First-principles data

RbIn4I5 in I4/m, (100) surface, 10.9 Å film
functional: TASK
electron affinity: 1.5 eV

Zr₅CdPb₃ in P6₃/mcm, neutral Cd-on-Pb antisite defect, calculated in a cell of 36 atoms
functional: r²SCAN
mean outward shift of the defect site's first shell of neighbours: -0.015 Å
largest shift of a host atom: 0.108 Å